DFT results

formula; space group; case; theory; remark; result
interstitial Ni in amorphous LaAlO3; -; ensemble mean over amorphous models, lowest-energy site in each; DD-PBE0 on r²SCAN geometries; "not checked against measurements; a learned potential made the glass"; "(+3/+2) defect level above the top of the valence band 1.05 eV; (+2/+1) defect level above the top of the valence band 3.52 eV; (+1/0) defect level above the top of the valence band 4.42 eV"
Mg3CdTe4; P-43m; Mo on Mg's site, an ordered alloy; r²SCAN+rVV10 with HSE06 band edges; "spin-orbit coupling matters here, and is left out; less sure for a partly filled d or f shell; the host's gap may be too narrow"; "(+2/+1) defect level above the top of the valence band 0.75 eV; (+2/+1) defect level below the bottom of the conduction band 2.00 eV; (+1/-1) defect level above the top of the valence band 1.79 eV; (+1/-1) defect level below the bottom of the conduction band 0.96 eV"
indium gallium zinc oxide (InGaZnO4); P2/m, monoclinic; defect pair of a vacancy on the Zn sublattice and a substitutional Al impurity at the Ga site, ordered cations, spin moment of 0 μB in the 0 charge state and 1 μB in the -1 charge state, with the 0 state in a metastable geometry; DD-r²SCAN; "one charge is never the lowest (negative U); may be a broken-symmetry spin state"; "(0/-1) defect level above the top of the valence band 1.46 eV; (0/-1) defect level below the bottom of the conduction band 2.62 eV"
interstitial Ni in amorphous MgAl2O4; -; ensemble mean over amorphous models, lowest-energy site in each; HSE06 on r²SCAN geometries; "not checked against measurements; a learned potential made the glass; an electronic state is unsure"; "(+1/0) defect level above the top of the valence band 4.23 eV; (0/-1) defect level above the top of the valence band 4.64 eV"
alpha-Al2O3; R-3c; C on Al's site, net spin 2 μB at charge +3 and 1 μB at charge +2; HISS; this method missed its lab check; "(+3/+2) defect level above the top of the valence band 0.76 eV; (+3/+2) defect level below the bottom of the conduction band 8.69 eV"
tetragonal germanium(IV) oxide; -; substitutional Rh impurity at the Ge site, minimum-energy configuration at every charge state; DD-r²SCAN; not checked against measurements; "(0/-1) defect level above the top of the valence band 2.50 eV; pressure coefficient of the energy separation from the VBM up to the (0/-1) level 13 meV/GPa; pressure dependence of the (0/-1) level depth below EC, d(EC − ET)/dP 39 meV/GPa"
fluorite ceric oxide; -; Au interstitial; r²SCAN with HSE06 band edges; "a lower state may be missing; spin-orbit coupling matters here, and is left out; less sure for a partly filled d or f shell; r2SCAN misplaces the host's 4f levels; the host's gap may be too narrow"; "(+3/+1) defect level above the top of the valence band 1.64 eV; (+3/+1) defect level below the bottom of the conduction band 1.99 eV"
Al3GaP4; P-43m, cubic; H interstitial, atomically ordered alloy; HSE06 hybrid DFT; a lower state may be missing; "(+1/-1) defect level above the top of the valence band 1.36 eV; (+1/-1) defect level below the bottom of the conduction band 0.94 eV"
monoclinic HfO2; P21/c; Y on Hf's site next to a vacancy of O, in its lowest form at each charge; r2SCAN meta-GGA; "its two charges lie on unlike sites or axes; not checked against measurements"; "(+1/0) defect level above the top of the valence band 3.08 eV; pressure coefficient of the energy separation from the VBM up to the (+1/0) level -2 meV/GPa; pressure dependence of the (+1/0) level depth below EC, d(EC − ET)/dP 8 meV/GPa"
zinc-blende aluminum monophosphide; -; substitutional Ca impurity at the Al site; DD-RSH-CAM; this method missed its lab check; "(+1/0) defect level above the top of the valence band 0.34 eV; (+1/0) defect level below the bottom of the conduction band 2.15 eV; (0/-1) defect level above the top of the valence band 0.72 eV; (0/-1) defect level below the bottom of the conduction band 1.77 eV"
Pt atom adsorbed on the surface of a freestanding 1T-ZrSe2 monolayer; -; -; rev-vdW-DF2; "depends on the cell's size; such values missed their lab check"; "(+2/0) defect level above the top of the valence band -0.48 eV; (+2/0) defect level below the bottom of the conduction band 0.94 eV; ε(+2/0) − E_vac -6.24 eV"
cadmoselite (cadmium(II) selenide); -; substitutional Pb impurity at the Cd site; r²SCAN+rVV10 with HSE06 band edges; spin-orbit coupling matters here, and is left out; "(+1/0) defect level above the top of the valence band 0.65 eV; (+1/0) defect level below the bottom of the conduction band 0.93 eV"
cubic Y2O3; Ia-3; Cu on Y's site, on the Y site with 6 O neighbours at a mean 2.28 Å, net spin 2 μB at charge 0 and 1 μB at charge -1, in a metastable form at charge -1; HSE06 hybrid DFT; -; "(0/-1) defect level above the top of the valence band 1.55 eV; (0/-1) defect level below the bottom of the conduction band 4.10 eV"
diarsenic triselenide (As2Se3); C2/m, monoclinic; substitutional Ag impurity at the As site, 4i Wyckoff site, 6 Se neighbours, mean distance 2.68 Å; HSE06 hybrid DFT; "may be too deep; less sure for a partly filled d or f shell; a charge may not be stable; this method missed its lab check"; "(0/-1) defect level above the top of the valence band 0.08 eV; (0/-1) defect level below the bottom of the conduction band 0.94 eV; (-1/-2) defect level above the top of the valence band 0.21 eV; (-1/-2) defect level below the bottom of the conduction band 0.81 eV; (-2/-4) defect level above the top of the valence band 0.99 eV; (-2/-4) defect level below the bottom of the conduction band 0.03 eV"
HfZrO4; Pc; Ga on Hf's site next to a vacancy of O, on the O site with 2 Hf + 1 Zr neighbours at a mean 2.11 Å, net spin 0 μB at charge -1 and 1 μB at charge -2; DD-r²SCAN; -; "(-1/-2) defect level above the top of the valence band 5.50 eV; (-1/-2) defect level below the bottom of the conduction band 0.83 eV"
Ge4S3Se; P-1, triclinic; Al interstitial, atomically ordered alloy; HSE06 + a hydrogenic model with r²SCAN's band mass; "a lower state may be missing; this method missed its lab check"; "(+1/0) defect level above the top of the valence band 1.61 eV; (+1/0) defect level below the bottom of the conduction band 0.03 eV"
InAl3P4; P-43m; Sb on In's site, an ordered alloy; HSE06 hybrid DFT; the host's gap may be too narrow; "(+2/+1) defect level above the top of the valence band 1.26 eV; (+2/+1) defect level below the bottom of the conduction band 1.14 eV; (+1/0) defect level above the top of the valence band 1.66 eV; (+1/0) defect level below the bottom of the conduction band 0.74 eV"
zinc-blende cadmium monosulfide; -; substitutional Sc impurity at the Cd site; HSE06 + a hydrogenic model with r²SCAN's band mass; "less sure for a partly filled d or f shell; this method missed its lab check"; "(+1/0) defect level above the top of the valence band 2.08 eV; (+1/0) defect level below the bottom of the conduction band 0.03 eV"
zinc-blende AlAs; F-43m; Be on Al's site next to a vacancy of As, in its lowest form at each charge; r2SCAN meta-GGA; not checked against measurements; "(0/-1) defect level above the top of the valence band 1.50 eV; pressure coefficient of the energy separation from the VBM up to the (0/-1) level -23 meV/GPa; pressure dependence of the (0/-1) level depth below EC, d(EC − ET)/dP 3 meV/GPa"
interstitial Ag atom in organosilicate glass (SiCOH) with CH3:Si = 1:1; -; ensemble mean over amorphous models, lowest-energy site in each; DD-PBE0 on r²SCAN geometries; "not checked against measurements; the glass is a bond-switching model"; "(+1/0) defect level above the top of the valence band 5.71 eV; (0/-1) defect level above the top of the valence band 6.88 eV"
wurtzite AlN; P63mc; Al on N's site, net spin 2 μB at charge +2 and 3 μB at charge +1; DD-r²SCAN; -; "(+2/+1) defect level above the top of the valence band 3.20 eV; (+2/+1) defect level below the bottom of the conduction band 3.45 eV"
Si at the Ge site of monolayer GeS in its puckered, phosphorene-type phase (free-standing); -; -; r²SCAN+rVV10 + spin-orbit coupling; "an unsure charge correction; such values missed their lab check"; "(0/-2) defect level above the top of the valence band 2.28 eV; (0/-2) defect level below the bottom of the conduction band -0.33 eV; ε(0/-2) − E_vac -3.05 eV"
AlGaSb2; P-4m2, tetragonal; substitutional S impurity at the Sb site, atomically ordered alloy; r²SCAN+rVV10 with HSE06 band edges + a hydrogenic model with r²SCAN's band mass; "spin-orbit coupling matters here, and is left out; this method missed its lab check"; "(+1/0) defect level above the top of the valence band 1.08 eV; (+1/0) defect level below the bottom of the conduction band 0.01 eV"
elemental silicon (Si); -; defect pair of a F interstitial and Au at a substitutional site, minimum-energy configuration at every charge state; HSE06 hybrid DFT; the spin is unsure; "(0/-1) defect level above the top of the valence band 0.89 eV; pressure coefficient of the energy separation from the VBM up to the (0/-1) level -3 meV/GPa; pressure dependence of the (0/-1) level depth below EC, d(EC − ET)/dP -15 meV/GPa"
carbon (C); Fd-3m, cubic; defect pair of a lattice vacancy and Al at a substitutional site, M_tot = 1 μ_B at q = 0, M_tot = 2 μ_B at q = -1; DD-r²SCAN; -; "(0/-1) defect level above the top of the valence band 1.47 eV; (0/-1) defect level below the bottom of the conduction band 4.11 eV"
Ga3AlP4; P-43m; As on Ga's site, an ordered alloy; r²SCAN with HSE06 band edges; -; "(+2/+1) defect level above the top of the valence band 0.72 eV; (+2/+1) defect level below the bottom of the conduction band 1.57 eV; (+1/0) defect level above the top of the valence band 1.19 eV; (+1/0) defect level below the bottom of the conduction band 1.09 eV"
an extra Rh atom in hydrogenated amorphous carbon (a-C:H) with 36% H; -; mean over cells' lowest sites; r²SCAN+rVV10 on r²SCAN geometries; "not checked against measurements; the glass is a bond-switching model"; "(+1/0) defect level above the top of the valence band 0.00 eV; (0/-1) defect level above the top of the valence band 1.90 eV"
InAlP2; P-4m2; Zr on In's site; r²SCAN with HSE06 band edges + a polaron self-interaction correction; "less sure for a partly filled d or f shell; this method missed its lab check"; "(+1/0) defect level above the top of the valence band 1.43 eV; (+1/0) defect level below the bottom of the conduction band 0.84 eV"
free-standing 2H-MoTe2 monolayer with Ga at the Mo site; -; -; r²SCAN+rVV10; such values missed their lab check; "(+1/0) defect level above the top of the valence band 0.01 eV; (+1/0) defect level below the bottom of the conduction band 1.16 eV; ε(+1/0) − E_vac -5.06 eV; (0/-1) defect level above the top of the valence band 0.69 eV; (0/-1) defect level below the bottom of the conduction band 0.49 eV; ε(0/-1) − E_vac -4.39 eV"
MgSe2Zn; P-4m2, tetragonal; substitutional Ag impurity at the Mg site, atomically ordered alloy; HSE06 hybrid DFT; "less sure for a partly filled d or f shell; a lower state may be missing; the host's gap may be too narrow"; "(+1/0) defect level above the top of the valence band 0.20 eV; (+1/0) defect level below the bottom of the conduction band 2.75 eV; (0/-1) defect level above the top of the valence band 0.75 eV; (0/-1) defect level below the bottom of the conduction band 2.19 eV"
S3SeZn4; P-43m, cubic; P interstitial, atomically ordered alloy; r²SCAN with HSE06 band edges; "a lower state may be missing; a charge may not be stable; the host's gap may be too narrow"; "(+2/+1) defect level above the top of the valence band 0.49 eV; (+2/+1) defect level below the bottom of the conduction band 2.54 eV"
germanium (Ge); -; defect pair of a lattice vacancy and In at a substitutional site, minimum-energy configuration at every charge state; HSE06 hybrid DFT; the spin is unsure; "(0/-1) defect level above the top of the valence band 0.17 eV; pressure coefficient of the energy separation from the VBM up to the (0/-1) level 2 meV/GPa; pressure dependence of the (0/-1) level depth below EC, d(EC − ET)/dP 49 meV/GPa"